Relaxed structures from a DFT study of these cases:
- an O vacancy with added NH near the interface of amorphous SiO2 on amorphous InGaZnO4
- an O vacancy near the interface of amorphous SiO2 on amorphous InGaZnO4

They can include metastable forms and reference structures, such as a clean host or a free molecule. Learned potentials proposed many of the starting structures, and made any amorphous part.

A periodic cell (Ga20HIn20NO149Si35Zn20, charge +2), relaxed in r2SCAN:
246
Lattice="11 0 0 0 11 0 0 0 26.3236" pbc="T T T"
O 6.375 4.45 0.091
O 7.637 10.007 0.095
Si 9.326 9.988 0.062
O 9.958 0.438 0.235
H 1.085 10.985 0.187
O 6.908 1.821 0.382
O 1.459 7.606 0.504
Zn 8.988 1.989 0.626
O 4.503 2.438 0.626
Zn 0.282 5.916 0.599
O 1.987 10.85 0.557
Ga 6.281 0.15 0.741
N 3.037 2.764 0.742
In 5.348 6.042 0.987
O 9.348 5.961 1.083
O 6.659 7.589 1.104
O 9.917 9.009 1.24
In 8.581 7.552 2.036
O 0.892 4.769 2.137
Ga 0.801 8.63 2.051
In 2.115 1.28 2.243
O 8.963 3.157 2.153
Zn 2.742 4.144 2.305
O 6.07 10.731 2.478
O 4.308 5.354 2.592
Ga 10.57 3.63 2.848
O 2.67 8.491 2.81
Zn 4.656 9.374 2.771
O 0.391 2.003 3.125
O 5.966 2.836 3.133
O 0.742 10.268 3.062
O 10.825 7.429 3.151
O 3.512 10.994 3.224
Zn 7.822 2.466 3.51
O 3.09 2.684 3.61
Ga 5.562 4.504 3.783
Zn 3.567 7.027 3.796
O 8.099 8.548 3.773
O 7.011 5.646 3.901
Zn 7.374 10.299 3.942
In 5.043 1.219 4.042
Zn 0.621 5.896 4.114
Ga 2.233 9.921 4.121
O 5.09 8.144 4.237
O 8.555 0.81 4.268
O 10.276 4.46 4.519
In 10.667 0.632 4.594
O 2.422 5.867 4.715
In 9.894 8.239 4.885
Zn 6.789 7.378 4.956
O 6.027 10.805 5.246
O 1.794 0.583 5.337
Ga 2.602 2.244 5.338
O 4.801 4.61 5.449
O 7.278 3.106 5.53
In 8.329 4.923 5.459
O 2.667 9.013 5.646
O 10.722 9.858 5.753
O 8.607 6.932 5.898
O 4.33 1.929 5.952
O 0.229 6.966 6.04
Zn 4.958 9.265 6
Ga 3.167 5.023 6.246
O 10.187 1.835 6.299
In 8.027 1.296 6.426
O 1.871 3.597 6.372
Zn 10.876 3.644 6.391
Ga 1.837 7.648 6.588
Ga 5.616 3.491 6.753
O 6.219 7.925 6.928
In 1.998 10.532 7.247
O 9.482 4.756 7.291
O 3.007 6.464 7.341
O 8.224 10.425 7.27
Ga 10.021 6.601 7.5
O 6.178 1.801 7.628
O 6.67 4.895 7.586
Zn 10.079 9.846 7.64
O 4.204 10.135 7.594
Ga 4.54 0.941 7.713
O 4.039 3.972 7.908
Ga 7.542 8.824 7.867
O 2.756 1.331 8.095
O 9.257 8.127 8.245
O 1.547 8.656 8.168
Zn 10.408 1.679 8.421
O 8.535 2.221 8.443
Zn 5.706 6.586 8.378
O 0.343 0.012 8.476
Ga 2.419 3.086 8.456
Ga 7.977 4.021 8.629
O 0.406 6.147 8.732
O 0.574 3.264 8.782
Ga 6.797 1.479 9.445
In 2.304 6.971 9.394
O 4.361 7.622 9.451
O 6.873 9.143 9.563
O 5.012 0.716 9.686
Ga 10.788 4.699 9.671
In 4.771 9.597 9.787
O 6.641 3.313 9.914
Zn 4.852 4.112 9.879
O 8.955 4.953 9.903
Zn 0.924 9.684 10.03
O 3.148 3.038 10.239
O 6.277 6.096 10.396
O 3.473 5.563 10.568
O 2.841 10.138 10.732
O 7.668 0.704 10.844
O 10.304 10.382 10.845
In 8.366 9.643 10.941
In 3.131 1.142 11.016
O 1.387 8.014 11.059
Ga 7.927 5.858 11.216
O 0.537 5.005 11.325
Ga 4.777 6.726 11.316
O 9.761 2.55 11.404
Zn 2.354 4.266 11.526
O 8.949 7.327 11.65
Ga 10.571 0.935 11.848
In 7.739 2.638 11.859
O 1.268 1.649 11.97
O 4.783 8.521 11.984
O 5.688 2.514 12.32
In 0.147 6.934 12.355
Zn 10.557 3.872 12.612
O 7.604 4.649 12.568
In 2.704 8.946 12.721
O 7.594 9.496 12.861
O 3.588 1.121 13.077
O 4.569 5.736 13.055
O 9.915 0.08 13.411
O 2.195 6.886 13.366
Si 5.104 1.547 13.525
O 2.455 4.184 13.45
Ga 5.767 9.208 13.503
O 5.929 0.148 13.633
Zn 8.516 7.896 13.561
O 10.24 5.532 13.651
O 10.41 8.418 13.68
O 1.369 10.194 13.707
Zn 7.904 0.194 13.857
In 5.957 4.236 13.893
Si 3.116 5.64 13.882
In 1.893 2.064 14.017
O 8.207 2.114 14.018
O 10.845 2.714 14.129
Si 10.844 9.915 14.126
O 6.614 7.733 14.353
O 4.08 9.224 14.456
O 5.103 2.547 14.766
Si 9.459 2.58 14.974
Si 9.749 5.482 15.195
O 8.64 6.68 15.39
O 9.068 4.057 15.523
O 6.357 5.299 15.536
O 3.415 5.656 15.468
Si 6.982 6.74 15.599
O 10.414 10.063 15.697
O 2.05 2.04 16.003
Si 4.05 9.694 16.029
O 9.735 1.587 16.215
O 0.008 5.697 16.165
O 5.401 10.558 16.237
O 2.755 10.548 16.435
O 7.917 10.795 16.35
Si 9.523 0.038 16.623
O 4.401 3.743 17.033
Si 3.581 5.11 16.992
O 6.621 7.432 17.008
O 4.174 8.447 17.03
Si 2.468 1 17.134
Si 6.536 0.185 17.174
O 6.32 1.779 17.33
O 2.086 4.91 17.61
Si 0.584 5.51 17.65
Si 5.221 7.511 17.826
Si 4.979 2.526 17.892
O 4.425 6.119 17.947
O 3.801 1.419 17.98
O 1.297 0.842 18.245
O 9.886 10.788 18.165
O 0.623 7.002 18.287
O 10.599 4.578 18.555
O 6.555 10.531 18.658
Si 10.925 0.671 19.051
O 10.16 2.071 19.317
O 5.692 8.109 19.267
O 5.408 3.098 19.36
O 2.643 8.243 19.537
Si 1.276 7.386 19.696
Si 10.398 3.576 19.805
Si 5.906 9.629 19.821
O 4.406 10.088 20.267
O 1.65 6.021 20.471
O 0.203 10.949 20.465
O 3.201 3.818 20.573
Si 4.805 3.852 20.634
O 0.26 8.294 20.573
O 0.705 3.572 20.743
O 5.202 5.425 20.745
O 9.184 4.031 20.813
Si 3.383 8.957 20.793
Si 1.891 4.569 21.099
O 6.782 9.706 21.178
Si 0.635 9.677 21.342
O 4.151 7.801 21.655
O 2.227 9.665 21.683
Si 5.078 6.513 21.928
O 5.278 3.111 21.993
O 6.596 6.933 22.265
Si 8.951 3.828 22.393
O 7.796 2.753 22.7
O 1.973 4.821 22.703
Si 6.764 10.261 22.707
O 6.104 0.739 22.781
O 10.859 9.721 22.751
O 8.988 7.839 22.905
Si 6.262 2.321 22.972
O 8.468 5.225 23.129
O 8.329 10.402 23.141
O 10.323 3.422 23.173
Si 7.862 6.736 23.203
O 4.45 5.767 23.255
Si 9.474 9.304 23.422
O 5.985 9.302 23.746
Si 3.02 5.276 23.821
O 5.831 2.719 24.502
Si 10.639 3.646 24.746
O 3.254 3.925 24.728
O 2.394 6.504 24.692
O 7.429 6.795 24.801
O 3.019 1.114 24.891
O 9.715 9.216 25.019
O 2.753 9.242 25.067
O 10.778 5.194 25.189
O 0.916 2.741 25.255
Si 2.529 2.627 25.383
O 9.22 3.247 25.5
In 6.236 8.482 25.545
Si 2.688 7.722 25.715
Si 3.206 10.686 25.677
In 8.444 5.186 25.762
Si 5.855 2.921 26.09
O 4.24 7.465 26.242
O 4.697 10.474 26.304

A periodic cell (Ga20HIn20NO149Si35Zn20, charge +2), relaxed in r2SCAN:
246
Lattice="11 0 0 0 11 0 0 0 26.3236" pbc="T T T"
Si 9.366 10.106 0.106
O 4.768 10.303 0.103
O 7.671 9.975 0.196
O 6.787 1.873 0.372
O 9.823 0.571 0.474
O 4.74 3.705 0.473
Zn 0.352 5.947 0.47
O 1.565 7.501 0.481
Zn 8.879 2.159 0.617
Ga 6.321 0.15 0.751
O 2.085 10.413 0.821
N 2.217 2.7 0.864
In 5.455 5.827 0.86
O 9.469 6.103 0.917
O 6.61 7.535 1.142
O 10.043 9.055 1.179
H 1.355 3.959 1.564
In 8.597 7.641 1.863
Ga 0.951 8.743 1.879
Zn 3.607 3.542 1.995
O 0.757 4.651 2
In 1.824 1.03 2.173
O 8.905 3.209 2.234
O 6.083 10.809 2.521
O 4.414 5.349 2.633
Zn 4.643 9.381 2.688
O 2.733 8.455 2.818
Ga 10.513 3.588 2.949
O 10.998 7.461 3.082
O 5.916 2.847 3.162
O 0.742 10.26 3.16
O 3.509 10.939 3.298
O 0.407 2.05 3.373
Zn 7.771 2.432 3.537
O 3.165 2.517 3.544
Zn 3.681 6.96 3.684
O 8.17 8.555 3.682
Ga 5.638 4.543 3.84
Zn 7.4 10.285 3.908
O 7.08 5.655 3.965
In 5.019 1.174 4.066
Zn 0.721 5.951 4.088
Ga 2.274 9.839 4.134
O 5.143 8.2 4.245
O 8.556 0.811 4.304
O 10.347 4.546 4.552
In 10.659 0.61 4.696
In 9.976 8.211 4.762
O 2.457 6.089 4.876
Zn 6.854 7.43 4.898
Ga 2.573 2.223 5.259
O 6.142 10.856 5.314
O 1.767 0.578 5.431
O 4.803 4.599 5.473
In 8.376 4.953 5.481
O 7.285 3.133 5.558
O 2.695 9.027 5.7
O 10.604 9.836 5.793
O 8.651 6.988 5.891
O 4.285 1.904 5.981
Zn 5.005 9.281 5.982
O 0.242 6.997 6.06
O 1.89 3.588 6.333
Ga 3.186 5.011 6.275
In 7.944 1.243 6.404
O 10.134 1.864 6.36
Zn 10.891 3.661 6.397
Ga 1.919 7.569 6.522
Ga 5.633 3.494 6.761
O 6.24 7.94 6.944
O 9.482 4.781 7.325
In 2.032 10.507 7.27
O 3.053 6.428 7.418
Ga 10.023 6.656 7.481
O 8.188 10.51 7.511
O 6.171 1.826 7.646
O 6.647 4.902 7.636
O 4.255 10.139 7.6
Ga 4.542 0.953 7.716
Zn 10.056 9.834 7.66
O 4.041 3.94 7.925
Ga 7.536 8.83 7.907
O 2.772 1.28 8.25
O 1.571 8.637 8.165
Zn 5.671 6.6 8.35
O 9.243 8.134 8.311
Zn 10.387 1.671 8.388
O 0.341 0.005 8.494
O 8.522 2.226 8.49
Ga 2.425 3.067 8.459
Ga 7.975 4.03 8.64
O 0.389 6.171 8.743
O 0.578 3.265 8.761
Ga 6.852 1.458 9.442
In 2.295 6.973 9.389
O 4.364 7.626 9.479
Ga 10.782 4.707 9.641
O 6.861 9.074 9.623
O 5.068 0.701 9.713
In 4.782 9.598 9.776
Zn 4.866 4.129 9.863
O 8.951 4.929 9.945
O 6.648 3.291 9.951
Zn 0.926 9.649 9.978
O 3.16 3.058 10.257
O 6.252 6.06 10.413
O 3.453 5.581 10.576
O 2.838 10.117 10.722
O 10.316 10.334 10.841
O 7.702 0.69 10.898
In 3.123 1.129 10.928
In 8.384 9.572 10.935
O 1.37 8.023 11.068
Ga 7.909 5.867 11.214
O 0.529 4.996 11.311
Ga 4.763 6.738 11.309
O 9.781 2.532 11.398
Zn 2.357 4.28 11.523
O 8.925 7.341 11.66
Ga 10.575 0.904 11.815
In 7.763 2.683 11.84
O 1.27 1.614 11.936
O 4.768 8.517 12.017
In 0.149 6.924 12.349
O 5.723 2.521 12.36
Zn 10.588 3.855 12.597
O 7.606 4.669 12.588
In 2.693 8.959 12.718
O 7.583 9.484 12.875
O 3.6 1.097 13.012
O 4.557 5.728 13.054
O 9.901 0.065 13.383
O 2.434 4.184 13.449
O 2.184 6.887 13.366
Si 5.091 1.522 13.511
Ga 5.741 9.19 13.53
O 10.231 5.515 13.621
Zn 8.508 7.889 13.584
O 5.929 0.136 13.65
O 10.4 8.411 13.673
O 1.351 10.2 13.72
Zn 7.904 0.214 13.762
In 5.943 4.253 13.875
Si 3.104 5.638 13.883
In 1.898 2.031 13.962
O 8.204 2.114 14.006
O 10.844 2.691 14.109
Si 10.824 9.908 14.129
O 6.609 7.709 14.351
O 4.062 9.222 14.486
O 5.059 2.555 14.735
Si 9.462 2.568 14.966
Si 9.761 5.474 15.173
O 8.641 6.667 15.368
O 9.088 4.049 15.512
O 6.367 5.277 15.538
O 3.431 5.663 15.462
Si 6.985 6.723 15.607
O 10.365 10.05 15.687
O 2.124 2.032 15.936
O 0.034 5.722 16.11
Si 4.036 9.69 16.066
O 9.725 1.568 16.197
O 5.376 10.576 16.245
O 7.891 10.787 16.398
O 2.73 10.53 16.475
Si 9.495 0.027 16.636
O 4.391 3.739 17.018
Si 3.588 5.12 16.992
O 6.631 7.424 17.008
Si 2.46 1.014 17.12
O 4.191 8.448 17.068
Si 6.508 0.185 17.203
O 6.297 1.784 17.331
O 2.088 4.954 17.593
Si 0.582 5.542 17.613
Si 4.962 2.533 17.904
O 4.457 6.106 17.947
Si 5.243 7.506 17.855
O 3.78 1.426 17.983
O 1.237 0.957 18.17
O 9.893 10.79 18.169
O 0.587 7.031 18.253
O 10.591 4.578 18.462
O 6.49 10.537 18.684
Si 10.901 0.739 19.029
O 10.067 2.105 19.271
O 5.731 8.089 19.291
O 5.382 3.108 19.364
O 2.619 8.149 19.573
Si 10.358 3.614 19.739
Si 1.178 7.413 19.695
Si 5.887 9.615 19.864
O 4.37 10.002 20.298
O 0.274 0.059 20.434
O 3.144 4.01 20.371
O 1.381 6.05 20.529
O 0.186 8.418 20.483
Si 4.726 3.878 20.609
O 0.678 3.537 20.656
O 9.158 4.179 20.698
O 5.264 5.397 20.803
Si 3.349 8.872 20.834
Si 1.81 4.591 21.045
O 6.762 9.753 21.21
Si 0.622 9.754 21.307
O 4.073 7.705 21.716
O 2.197 9.63 21.68
O 5.004 3.051 21.972
Si 5.042 6.446 22.011
Si 8.863 3.979 22.271
O 6.523 6.987 22.332
O 7.595 3.017 22.481
O 1.978 4.726 22.643
O 10.844 9.844 22.701
Si 6.764 10.363 22.728
O 6.087 0.831 22.763
Si 6.151 2.423 22.905
O 8.941 8.037 22.867
O 10.188 3.424 23.019
O 8.534 5.404 23.064
O 8.335 10.598 23.096
Si 7.854 6.905 23.194
O 4.426 5.614 23.293
Si 9.461 9.491 23.405
Si 2.972 5.103 23.838
O 6.065 9.397 23.803
O 5.848 2.852 24.448
Si 10.6 3.484 24.587
O 3.045 3.748 24.748
O 2.378 6.386 24.658
O 7.516 6.954 24.796
O 0.791 2.436 24.92
O 9.74 9.462 24.994
O 10.888 5.013 25.101
O 2.868 9.121 25.074
O 3.036 0.985 25.223
O 9.185 3.197 25.368
Si 2.328 2.466 25.473
In 8.7 5.309 25.532
In 6.168 8.496 25.599
Si 2.768 7.593 25.664
Si 3.165 10.495 25.928
Si 6.058 3.17 26
O 4.315 7.277 26.154
O 6.904 4.554 26.256

A periodic cell (Ga20HIn20NO149Si35Zn20, charge +2), relaxed in r2SCAN:
246
Lattice="11 0 0 0 11 0 0 0 26.3236" pbc="T T T"
Si 9.342 10.105 0.116
O 7.652 9.963 0.203
O 4.742 10.249 0.158
O 6.747 1.873 0.406
O 9.781 0.566 0.526
O 1.577 7.45 0.531
Zn 8.841 2.166 0.623
O 4.677 3.722 0.561
Zn 0.445 5.798 0.605
Ga 6.301 0.142 0.747
N 2.022 2.579 0.746
H 1.103 3.011 0.816
O 2.071 10.36 0.833
In 5.44 5.78 0.915
O 9.537 6.03 0.975
O 6.643 7.477 1.174
O 10.037 9.041 1.162
In 8.642 7.596 1.874
Ga 0.956 8.758 1.864
Zn 3.083 3.829 1.955
In 1.88 1.001 2.202
O 9.071 3.2 2.238
O 1.013 4.747 2.24
O 6.073 10.805 2.523
O 4.322 5.396 2.671
Zn 4.621 9.395 2.663
O 2.738 8.466 2.844
Ga 10.682 3.627 2.966
O 10.992 7.512 3.086
O 6.03 2.853 3.188
O 0.748 10.275 3.163
O 3.509 10.947 3.324
O 0.514 2.065 3.46
Zn 7.869 2.478 3.52
O 3.21 2.562 3.494
Zn 3.69 6.99 3.726
O 8.179 8.556 3.677
Ga 5.563 4.518 3.799
Zn 0.826 5.937 3.881
Zn 7.41 10.29 3.88
In 5.031 1.224 4.015
O 7.021 5.64 3.955
Ga 2.266 9.841 4.157
O 8.569 0.82 4.29
O 5.155 8.238 4.261
O 10.352 4.558 4.578
In 10.666 0.606 4.694
In 9.978 8.184 4.782
O 2.432 6.16 4.944
Zn 6.849 7.423 4.869
Ga 2.559 2.223 5.183
O 6.17 10.895 5.299
O 1.776 0.564 5.444
In 8.386 4.956 5.43
O 4.782 4.594 5.467
O 7.302 3.145 5.614
O 2.682 9.018 5.722
O 10.587 9.837 5.791
O 8.599 6.988 5.881
O 4.271 1.897 5.958
Zn 5.026 9.311 5.971
O 0.197 7.022 6.122
O 1.884 3.563 6.321
Ga 3.173 4.992 6.29
In 7.914 1.228 6.387
O 10.117 1.861 6.366
Zn 10.88 3.674 6.362
Ga 1.915 7.519 6.485
Ga 5.639 3.5 6.745
O 6.224 7.947 6.945
O 9.449 4.786 7.332
In 2.035 10.49 7.271
O 3.034 6.406 7.447
Ga 10.012 6.643 7.524
O 8.179 10.513 7.523
Zn 10.046 9.824 7.647
O 4.279 10.146 7.586
Ga 4.53 0.968 7.678
O 6.159 1.828 7.654
O 6.6 4.907 7.679
O 4.025 3.918 7.917
Ga 7.522 8.83 7.904
O 1.573 8.642 8.197
O 2.772 1.255 8.275
Zn 5.647 6.6 8.346
O 9.224 8.133 8.326
Zn 10.37 1.67 8.364
Ga 2.409 3.048 8.441
O 0.325 0.005 8.491
O 8.514 2.226 8.507
Ga 7.972 4.037 8.621
O 0.567 3.251 8.763
O 0.368 6.163 8.79
Ga 6.844 1.451 9.447
In 2.287 6.964 9.393
O 4.359 7.625 9.488
O 6.853 9.073 9.623
O 5.07 0.692 9.727
Ga 10.774 4.68 9.662
Zn 4.859 4.128 9.833
In 4.775 9.598 9.769
O 6.641 3.283 9.96
O 8.94 4.908 9.961
Zn 0.927 9.626 9.956
O 3.152 3.058 10.248
O 6.249 6.066 10.43
O 3.453 5.58 10.583
O 2.831 10.11 10.726
O 10.325 10.321 10.822
O 7.712 0.688 10.914
In 3.131 1.124 10.906
In 8.396 9.538 10.913
O 1.365 8.021 11.081
Ga 7.905 5.87 11.216
O 0.53 4.98 11.329
Ga 4.759 6.735 11.32
O 9.794 2.534 11.401
Zn 2.365 4.272 11.524
O 8.928 7.34 11.661
Ga 10.582 0.898 11.791
In 7.772 2.713 11.819
O 1.274 1.601 11.929
O 4.756 8.51 12.035
O 5.74 2.521 12.378
In 0.151 6.91 12.36
Zn 10.604 3.842 12.621
O 7.607 4.68 12.6
In 2.687 8.962 12.726
O 7.572 9.47 12.849
O 3.609 1.091 13
O 4.55 5.722 13.067
O 9.896 0.051 13.349
O 2.179 6.881 13.377
Si 5.094 1.515 13.513
O 2.427 4.175 13.452
Ga 5.731 9.186 13.542
Zn 7.904 0.225 13.649
O 10.228 5.505 13.63
Zn 8.504 7.889 13.59
O 5.932 0.128 13.656
O 10.396 8.405 13.672
O 1.341 10.204 13.734
In 5.944 4.255 13.881
Si 3.095 5.628 13.894
In 1.898 2.008 13.951
O 8.204 2.101 13.989
O 10.843 2.667 14.124
Si 10.81 9.905 14.126
O 6.619 7.725 14.371
O 4.056 9.228 14.503
O 5.057 2.552 14.737
Si 9.45 2.549 14.968
Si 9.752 5.458 15.181
O 8.638 6.657 15.379
O 9.069 4.033 15.501
O 6.355 5.285 15.542
O 3.419 5.649 15.475
Si 6.983 6.726 15.625
O 10.325 10.049 15.673
O 2.165 2.032 15.919
O 0.024 5.691 16.121
Si 4.03 9.694 16.085
O 9.694 1.554 16.204
O 5.36 10.591 16.269
O 2.716 10.526 16.494
O 7.872 10.763 16.474
Si 9.472 0.013 16.654
O 4.395 3.739 17.038
Si 3.58 5.114 17.008
O 6.626 7.419 17.028
Si 2.462 1.02 17.121
O 4.19 8.45 17.085
Si 6.487 0.184 17.248
O 6.29 1.787 17.368
O 2.08 4.941 17.608
Si 0.568 5.515 17.628
Si 4.953 2.534 17.938
Si 5.237 7.504 17.877
O 3.771 1.427 18
O 4.446 6.106 17.959
O 1.219 1.007 18.144
O 9.92 10.768 18.172
O 0.559 7.004 18.266
O 10.578 4.544 18.468
O 6.433 10.547 18.734
Si 10.909 0.736 19.029
O 10.045 2.079 19.292
O 5.719 8.084 19.314
O 5.348 3.102 19.405
O 2.588 8.097 19.606
Si 1.13 7.393 19.716
Si 10.335 3.591 19.755
Si 5.843 9.607 19.906
O 4.315 9.965 20.326
O 0.336 0.055 20.416
O 3.129 4.068 20.406
O 0.142 8.425 20.474
O 1.291 6.039 20.573
O 0.662 3.515 20.664
Si 4.705 3.875 20.655
O 9.118 4.156 20.691
O 5.301 5.374 20.857
Si 3.316 8.82 20.87
Si 1.769 4.591 21.077
Si 0.603 9.745 21.308
O 6.698 9.752 21.262
O 4.056 7.66 21.745
O 2.162 9.563 21.724
O 4.944 3.029 22.013
Si 5.034 6.414 22.065
Si 8.813 3.981 22.267
O 6.491 6.981 22.439
O 7.529 3.046 22.508
O 1.929 4.715 22.676
O 10.795 9.878 22.679
O 6.046 0.837 22.83
Si 6.72 10.367 22.781
O 8.914 8.053 22.887
Si 6.099 2.433 22.966
O 10.147 3.424 22.99
O 8.543 5.411 23.061
O 8.296 10.614 23.112
Si 7.861 6.896 23.243
O 4.396 5.56 23.32
Si 9.429 9.513 23.409
Si 2.952 5.029 23.868
O 6.049 9.398 23.872
O 5.799 2.867 24.506
Si 10.583 3.399 24.548
O 0.765 2.307 24.724
O 3.026 3.634 24.716
O 2.385 6.282 24.747
O 7.581 6.928 24.856
O 9.735 9.505 24.992
O 2.857 9.043 25.092
O 3.03 0.887 25.202
O 10.931 4.869 25.198
O 9.163 3.123 25.331
Si 2.264 2.338 25.362
In 8.728 5.246 25.597
In 6.188 8.442 25.642
Si 2.774 7.523 25.712
Si 3.153 10.416 25.938
Si 5.979 3.188 26.073
O 4.33 7.245 26.191
O 6.913 4.523 26.315

A periodic cell (Ga20HIn20NO149Si35Zn20, charge +3, net moment 1 μB), relaxed in r2SCAN:
246
Lattice="11 0 0 0 11 0 0 0 26.3236" pbc="T T T"
Si 9.351 10.001 0.085
O 4.695 10.39 0.148
H 1.111 10.854 0.136
O 7.66 9.955 0.168
O 9.933 0.452 0.364
O 6.845 1.858 0.39
O 4.728 3.653 0.53
O 1.537 7.534 0.502
Zn 8.967 2.051 0.551
Zn 0.446 5.811 0.598
O 1.968 10.636 0.561
Ga 6.322 0.151 0.734
N 2.345 2.615 0.77
In 5.373 5.738 0.853
O 9.538 6.003 1.025
O 6.607 7.435 1.139
O 9.975 8.973 1.21
In 8.566 7.516 1.928
Ga 0.83 8.614 1.99
O 9.074 3.143 2.147
Zn 2.914 3.987 2.092
In 1.969 1.128 2.278
O 0.998 4.782 2.26
O 6.084 10.781 2.499
O 4.29 5.394 2.65
Zn 4.661 9.373 2.695
O 2.686 8.469 2.807
Ga 10.649 3.628 2.894
O 0.771 10.288 3.061
O 6.011 2.837 3.185
O 10.918 7.448 3.166
O 3.511 10.947 3.267
O 0.469 2.063 3.401
Zn 7.855 2.437 3.408
O 3.173 2.598 3.547
Zn 3.647 6.994 3.714
O 8.124 8.526 3.703
Ga 5.542 4.508 3.781
O 7.001 5.629 3.929
Zn 7.405 10.284 3.884
In 5.027 1.218 4.029
Zn 0.744 5.886 4.008
Ga 2.251 9.849 4.122
O 8.561 0.823 4.261
O 5.108 8.223 4.264
O 10.307 4.498 4.552
In 10.647 0.61 4.661
In 9.897 8.171 4.839
O 2.418 6.143 4.941
Zn 6.796 7.392 4.901
Ga 2.56 2.233 5.246
O 6.151 10.894 5.291
O 1.764 0.566 5.404
In 8.353 4.918 5.413
O 4.766 4.587 5.456
O 7.256 3.132 5.633
O 2.641 9.02 5.693
O 10.623 9.83 5.753
O 8.565 6.935 5.904
O 4.266 1.889 5.972
Zn 5.024 9.314 5.987
O 0.177 6.985 6.106
O 1.852 3.578 6.339
Ga 3.17 4.999 6.303
In 7.882 1.221 6.372
O 10.105 1.823 6.368
Zn 10.843 3.641 6.368
Ga 1.889 7.519 6.468
Ga 5.621 3.49 6.745
O 6.21 7.952 6.962
In 2.018 10.482 7.246
O 9.42 4.749 7.32
O 3.027 6.432 7.437
O 8.192 10.483 7.449
Ga 9.985 6.603 7.517
Zn 10.046 9.802 7.611
O 4.237 10.146 7.594
Ga 4.501 0.964 7.704
O 6.13 1.817 7.678
O 6.556 4.887 7.716
O 3.987 3.92 7.903
Ga 7.519 8.83 7.915
O 2.725 1.258 8.25
O 1.529 8.646 8.185
O 9.225 8.12 8.298
Zn 10.322 1.662 8.379
Ga 2.369 3.051 8.439
Zn 5.644 6.612 8.358
O 8.472 2.218 8.523
O 0.291 10.996 8.495
Ga 7.949 4.029 8.631
O 0.53 3.228 8.774
O 0.363 6.135 8.765
In 2.271 6.958 9.381
Ga 6.809 1.469 9.468
O 4.337 7.643 9.49
O 6.851 9.132 9.623
Ga 10.762 4.67 9.671
O 5.021 0.71 9.751
Zn 4.827 4.14 9.807
In 4.757 9.612 9.776
O 8.929 4.925 9.941
Zn 0.896 9.614 9.947
O 6.595 3.285 10.02
O 3.121 3.057 10.236
O 6.263 6.123 10.42
O 3.462 5.577 10.566
O 2.797 10.111 10.722
O 10.309 10.348 10.813
O 7.653 0.716 10.946
In 3.073 1.125 10.889
In 8.351 9.601 10.969
O 1.352 8.024 11.062
Ga 7.92 5.909 11.19
O 0.529 4.998 11.324
Ga 4.753 6.763 11.291
O 9.792 2.56 11.396
Zn 2.362 4.282 11.522
O 8.936 7.373 11.659
Ga 10.564 0.924 11.797
In 7.783 2.703 11.848
O 1.257 1.618 11.934
O 4.757 8.533 12.03
In 0.141 6.924 12.353
O 5.721 2.621 12.521
Zn 10.601 3.868 12.625
O 7.64 4.701 12.567
In 2.689 8.966 12.731
O 7.567 9.487 12.907
O 3.591 1.114 12.993
O 4.546 5.759 13.048
O 9.898 0.055 13.342
O 2.437 4.181 13.448
O 2.178 6.891 13.371
Si 5.061 1.482 13.523
O 10.226 5.529 13.634
Zn 8.523 7.897 13.601
Ga 5.742 9.163 13.555
O 5.916 0.143 13.689
O 10.42 8.42 13.676
O 1.361 10.234 13.725
Zn 7.907 0.213 13.806
In 6.002 4.415 13.85
Si 3.094 5.637 13.886
In 1.854 2.001 13.957
O 8.205 2.12 14.004
O 10.838 2.691 14.133
Si 10.831 9.922 14.119
O 6.619 7.694 14.386
O 4.065 9.221 14.505
O 5.084 2.632 14.692
Si 9.448 2.58 14.982
Si 9.778 5.482 15.193
O 8.671 6.685 15.407
O 9.078 4.064 15.514
O 3.459 5.644 15.459
O 6.399 5.284 15.586
Si 7.019 6.738 15.658
O 10.363 10.082 15.669
O 2.285 1.994 15.89
O 0.07 5.692 16.11
Si 4.042 9.657 16.096
O 9.702 1.581 16.212
O 5.377 10.551 16.283
O 7.891 10.776 16.408
O 2.74 10.491 16.528
Si 9.495 0.034 16.645
O 4.423 3.702 16.986
Si 3.618 5.095 16.989
Si 2.496 0.998 17.125
O 6.663 7.426 17.059
O 4.206 8.396 17.069
Si 6.516 0.162 17.236
O 6.294 1.764 17.336
O 2.119 4.928 17.593
Si 0.615 5.528 17.619
Si 4.974 2.522 17.935
Si 5.259 7.482 17.887
O 3.789 1.42 18.026
O 4.496 6.064 17.954
O 1.225 0.998 18.113
O 0.624 7.028 18.233
O 9.908 10.787 18.169
O 10.616 4.575 18.47
O 6.517 10.526 18.722
Si 10.923 0.742 19.017
O 10.086 2.099 19.278
O 5.722 8.086 19.32
O 5.4 3.132 19.372
O 2.634 8.161 19.574
Si 10.386 3.606 19.747
Si 1.196 7.417 19.683
Si 5.887 9.611 19.899
O 4.367 10.022 20.301
O 0.332 0.052 20.407
O 3.189 4.019 20.431
O 1.406 6.047 20.5
O 0.197 8.414 20.475
O 0.718 3.532 20.648
Si 4.776 3.893 20.642
O 9.185 4.151 20.712
O 5.315 5.415 20.82
Si 3.357 8.883 20.84
Si 1.832 4.603 21.05
Si 0.629 9.749 21.301
O 6.732 9.727 21.267
O 4.111 7.728 21.711
O 2.199 9.612 21.703
O 5.088 3.065 21.994
Si 5.076 6.472 22.019
Si 8.907 3.935 22.287
O 6.551 6.994 22.397
O 7.67 2.94 22.524
O 1.959 4.785 22.649
O 10.822 9.863 22.682
O 6.091 0.813 22.817
O 8.992 7.976 22.828
Si 6.732 10.329 22.791
Si 6.2 2.407 22.953
O 10.264 3.435 23.021
O 8.554 5.349 23.073
Si 7.913 6.85 23.203
O 8.303 10.511 23.181
O 4.43 5.656 23.293
Si 9.47 9.425 23.403
Si 2.975 5.16 23.825
O 5.982 9.404 23.881
O 5.887 2.842 24.489
Si 10.652 3.471 24.592
O 3.091 3.79 24.703
O 2.378 6.414 24.682
O 7.623 6.925 24.817
O 0.849 2.415 24.9
O 3.114 1.015 25
O 9.762 9.328 24.994
O 2.865 9.135 25.053
O 10.949 4.97 25.186
O 9.234 3.155 25.349
Si 2.406 2.48 25.36
In 8.745 5.256 25.619
In 6.236 8.393 25.603
Si 2.756 7.614 25.695
Si 3.244 10.564 25.736
Si 6.054 3.166 26.056
O 4.297 7.305 26.199
O 6.927 4.54 26.301
